Calculated properties

When the CaMg2P2O8 (10-11) surface (space group P-3, #147) (t_film = 7.7 Å) is calculated with r2SCAN, the ionization energy is 6.84 eV.
We ran MEAM (force field) on PdNi (space group P3m1, #156) and found that its lowest optical phonon frequency at Γ (imaginary shown as negative) is 71.22 cm^-1.
When a Pd dopant on a Fe site (Pd_Fe) (8-fold site) in Fe3Al2Si3 (space group P-1, #2) (substituted fraction x = 1/12) is calculated with PBEsol, the substitutional energy is 1.02 eV.
We ran HSE06 on the Pd2AuGa2 (100) surface (space group P4/mbm, #127) (t_film = 7.1 Å) and found that its calculated bandgap energy is 0.00 eV.
We ran r2SCAN+D3(BJ) on MgV2O5 (space group Cmcm) and found that its average volume per atom is 12.5 Å^3/atom.
We ran HISS on a neutral native In interstitial (In_i) in Y3Rh4In7 (space group P-1, #2) (28-site supercell) and found that its mean density of states in a window of roughly ±0.4 eV centred on EF is 0.372 states/eV per atom.
We ran r2SCAN on the CoNi3Cu2 (11-20) surface (space group P3m1, #156) (t_film = 4.9 Å) and found that its WF is 4.35 eV.
When the (001) surface of CrCo2 (space group Cmcm) (9.8 Å film) is calculated with MEAM (force field), the surface formation energy is 1.80 J/m2.
When MgZr6Sn (space group P-6m2, #187) is calculated with rSCAN, the calculated bandgap energy is 0.00 eV.
When Cl substituting for N (4-fold site) in SrHf2N3 (space group C2/m) (1 in 15) is calculated with PET-MAD-S 1.6 (machine-learned potential), the substitutional energy is 3.28 eV.
We ran rVV10 on Te substituting for Ta (site 2 of 2) in 6R-TaS2 (space group R3m) (1 in 8) and found that its substitutional energy is 4.70 eV.
When a neutral Sb antisite on the Hf site (Sb_Hf) (4-fold site) in Hf5Sb3 (space group Fmmm, #69) (supercell of 32 atoms, under hafnium-rich conditions) is calculated with r2SCAN, the formation energy is 5.17 eV.
When Cu3Ge (space group I4/mmm, #139) is calculated with HISS, the mean density of states in a window of roughly ±0.2 eV centred on EF is 0.177 states/eV per atom and the average vF is 11.53 10⁵ m/s.
When the LaZnSi (11-20) surface (space group P-6m2, #187) (t_film = 4.2 Å) is calculated with PET-OMAD-S (machine-learned potential), the surface formation energy is 1.11 J/m2.
When LaY2Ga6 (space group R-3m) is calculated with BEEF-vdW, the mean density of states in a window of roughly ±0.4 eV centred on EF is 0.494 states/eV per atom and the enthalpy of mixing ΔH_mix from the P6/mmm end members LaGa2 and YGa2 is 10.56 meV/atom.
We ran LDA on Sn substituting for Si in HfNi2Si2 (space group I4/mmm) (1 in 10) (remark: doubtful: it includes the strain energy of another functional's geometry) and found that its substitutional energy is 2.09 eV.
We ran r2SCAN+D3(BJ) on a neutral missing Al atom (v_Al) (site 1 of 2) in ordered Al2Ge0.5Si0.5O5 (space group Amm2, #38) (48-site supercell, all Δμ = 0 relative to the elemental phases) (remark: doubtful: it includes the strain energy of another functional's geometry) and found that its formation energy is 13.16 eV.
We ran TM on HgAuCu4Sb2S8 (space group Amm2, #38) and found that its mean density of states in a window of roughly ±0.4 eV centred on EF is 0.330 states/eV per atom.
We ran r2SCAN on the ordered Ga0.2Al0.8As0.4Sb0.6 (100) surface (space group I-4m2, #119) (t_film = 8.4 Å) and found that its ionization energy is 5.06 eV.
We ran PBEsol on the CsPdTe (010) surface (space group C2/m, #12) (t_film = 4.6 Å) and found that its surface formation energy is 0.59 J/m2.
We ran r2SCAN on a neutral native Ga interstitial (Ga_i) in LaFe2Ga9 (space group P6/mmm, #191) (24-site supercell) (remark: doubtful: the result may have an error that comes from the set-up or the analysis) and found that its maximum host-atom displacement is 2.228 angstrom.
When the ThPtAl (10-10) surface (space group P-62m, #189) (t_film = 6.2 Å) is calculated with PBEsol, the surface formation energy is 1.70 J/m2.
When the Ti3TaC2N2 (11-20) surface (space group R-3m, #166) (t_film = 6.1 Å) is calculated with r2SCAN+SOC, the WF is 3.73 eV.
We ran HSE06+D3 on ordered Ga0.5Al0.5Te0.375Se0.125S0.5 (space group P3m1, #156) and found that its calculated density is 3.906 g/cm³, its mean nearest-neighbour (NN) spacing is 2.437 angstrom, its lattice parameter along the a axis is 7.583 angstrom, its cell length c is 8.340 angstrom, its mean nearest-neighbour (NN) distance of tellurium for a coordination number of 3 is 2.604 angstrom and its mean nearest-neighbour (NN) distance of selenium for a coordination number of 3 is 2.440 angstrom.
When Ga10AlInSb8As4 (space group P1) is calculated with r2SCAN, the mean nearest-neighbour (NN) distance of indium for a coordination number of 4 is 2.737 angstrom.
We ran r2SCAN on ordered SrPb2Te0.5Se2.5 (space group C2, #5) and found that its hole effective mass (harmonic mean over directions) is 0.256 m_0 and its enthalpy of mixing ΔH_mix from the Immm end members SrPb2Te3 and SrPb2Se3 is 10.26 meV/atom.
When a neutral missing Rb atom (v_Rb) in Cs2RbGaF6 (space group Fm-3m, #225) (40-site supercell, all Δμ = 0 relative to the elemental phases) is calculated with r2SCAN, the formation energy is 6.77 eV.
When ordered Cd0.6Hg0.4Se0.4S0.6 (space group Imm2, #44) is calculated with PBEsol, the average volume per atom is 26.4 Å^3/atom.
We ran HSE06 on P substituting for S in ZrS (space group P4/nmm) (1 in 16) and found that its mean density of states in a window of roughly ±0.4 eV centred on EF is 0.466 states/eV per atom.
We ran PBEsol on MgZrZn2 (space group P4/mmm) and found that its elastic stiffness c13 is 69.54 GPa, its elastic stiffness c33 is 96.25 GPa, its elastic stiffness c44 is 79.36 GPa, its isotropic Poisson ratio (VRH) is 0.284, its longitudinal wave velocity of the polycrystalline aggregate is 4.789 km s⁻¹ and its aggregate shear-wave velocity VS is 2.632 km s⁻¹.
We ran r2SCAN+rVV10 on CoCu3Sn6 (space group P21/c) (remark: doubtful: it includes the strain energy of another functional's geometry) and found that its heat of formation is 0.10 eV/atom.
We ran GAM on Hf5ZrRu6 (space group Cmmm, #65) and found that its mean density of states in a window of roughly ±0.4 eV centred on EF is 0.268 states/eV per atom.